Calculated properties

tetragonal Cs2MgH4 (I4/mmm), n-type carriers | HSE06+SOC | (S²σ/τ)_max at T = 300 K subject to abs(S) ≥ 100 μV/K: 11 ×10¹⁰ W/(m K² s) | (S²σ/τ)_max at T = 600 K subject to abs(S) ≥ 100 μV/K: 47 ×10¹⁰ W/(m K² s)
rhombohedral CuIn4SbS8 (R3m), n-type carriers | r²SCAN+SOC (remark: The undoped crystal's own electrons and holes change the coefficient by 10 μV/K or more up to 10¹⁹ per cm³ at 300 K, up to 10¹⁹ at 600 K and up to 10²⁰ at 900 K, and the second set's often at heavier doping and lower temperature too. Those values hang on the gap, and on giving electrons and holes the same relaxation time. r2SCAN usually makes a gap too narrow. HSE06 gives these bands a gap of 0.36 eV) | largest ratio of power factor to scattering time at 300 K: 1.7 ×10¹⁰ W/(m K² s) | largest ratio of power factor to scattering time at 600 K: 4.2 ×10¹⁰ W/(m K² s) | largest ratio of power factor to scattering time at 900 K: 7.2 ×10¹⁰ W/(m K² s)
tetragonal Hf2TiNi4Sb4 (I-42m), free holes | HSE06+SOC | (S²σ/τ)_max at T = 300 K subject to abs(S) ≥ 100 μV/K: 9.5 ×10¹⁰ W/(m K² s)
monoclinic SrCaSn2Te4 (P2/m), free holes | r²SCAN+SOC | largest ratio of power factor to scattering time at 300 K: 5.1 ×10¹⁰ W/(m K² s) | largest ratio of power factor to scattering time at 600 K: 14 ×10¹⁰ W/(m K² s) | largest ratio of power factor to scattering time at 900 K: 23 ×10¹⁰ W/(m K² s)